| Formula | Symmetry | System | Theory | Remark | Result |
|---|---|---|---|---|---|
| HfZrO4 | Pc | Y on Zr's site, an ordered alloy | DFT-HSE06 | the host may rearrange around Y_Zr(+1) | defect magnetic moment μ in the q = +1 state 2 μ_B |
| 4H-carborundum | No. 186 | vacancy–sulfur defect pair (V_C–S_C) | DFT-HSE06 | S_C–v_C(+4) may not be converged | defect magnetic moment μ in the q = +4 state 0 μ_B |
| monoclinic hafnium(IV) oxide | No. 14 | niobium–magnesium defect pair (Nb_Hf–Mg_Hf) | DFT-HSE06 | the host may rearrange around Mg_Hf–Nb_Hf(+1) | defect magnetic moment μ in the q = +1 state 0 μ_B |
| bromellite (beryllium monoxide) | - | oxygen divacancy (V_O–V_O) | DFT-HSE06 | v_O–v_O(+4) may not be converged | defect magnetic moment μ in the q = +4 state 0 μ_B |
| GaP (gallium monophosphide) | - | phosphorus–gallium divacancy (V_P–V_Ga) | DFT-HSE06 | the host may rearrange around v_Ga–v_P(-4) | defect magnetic moment μ in the q = -4 state 0 μ_B |
| CaF₂ (calcium difluoride) | No. 225 | oxygen–sodium defect pair (O_F–Na_Ca) | DFT-HSE06 | - | defect magnetic moment μ in the q = +2 state 0 μ_B; defect magnetic moment μ in the q = -1 state 1 μ_B; defect magnetic moment μ in the q = -2 state 0 μ_B |
| α-aluminum(III) oxide | No. 167 | silicon–hafnium defect pair (Si_Al–Hf_Al) | DFT-HSE06 | Hf_Al–Si_Al(-4) can rearrange into a lower defect; some electrons of Hf_Al–Si_Al(-4) may be the host's own | defect magnetic moment μ in the q = -4 state 0 μ_B |
| 2H-tungsten(IV) sulfide | No. 194 | vacancy–nitrogen defect pair (V_W–N_S) | DFT-HSE06 | - | defect magnetic moment μ in the q = 0 state 1 μ_B; defect magnetic moment μ in the q = -2 state 1 μ_B |
| MgO (magnesium monoxide) | - | titanium–scandium defect pair (Ti_Mg–Sc_Mg) | DFT-HSE06 | - | defect magnetic moment μ in the q = +3 state 0 μ_B; defect magnetic moment μ in the q = +2 state 1 μ_B; defect magnetic moment μ in the q = +1 state 2 μ_B; defect magnetic moment μ in the q = 0 state 3 μ_B |
| ZnSe (zinc monoselenide) | - | hydrogen–aluminum defect pair (Hᵢ–Al_Zn) | DFT-HSE06 | - | defect magnetic moment μ in the q = +2 state 0 μ_B; defect magnetic moment μ in the q = 0 state 0 μ_B |
| GaN (gallium mononitride) | - | vacancy–sulfur defect pair (V_Ga–S_N) | DFT-HSE06 | S_N–v_Ga can rearrange into a lower defect | defect magnetic moment μ in the q = 0 state 2 μ_B; defect magnetic moment μ in the q = -1 state 1 μ_B; defect magnetic moment μ in the q = -2 state 0 μ_B |
| monoclinic zirconium(IV) oxide | - | hydrogen–calcium defect pair (Hᵢ–Ca_Zr) | DFT-HSE06 | the host may rearrange around Ca_Zr–H_i(+1) | defect magnetic moment μ in the q = +1 state 0 μ_B |